| Formula | Symmetry | Theory | Result |
|---|---|---|---|
| U3Ga5 | Cmcm | r²SCAN | ⟨q_Bader⟩(U) 1.19 e; ⟨q_Bader⟩(Ga) -0.72 e |
| RhNb5Te12 | C2/m | r2SCAN+rVV10 | Rh–Te nearest-neighbor distance 2.71 Å; Nb–Te nearest-neighbor distance 2.75 Å |
| Ba2AlSb2 | Ibam | r2SCAN+rVV10 | volume per atom 36.1 Å³ per atom |
| Cu6Au2Al | C2/m | r²SCAN | computed band gap with SOC 0.00 eV |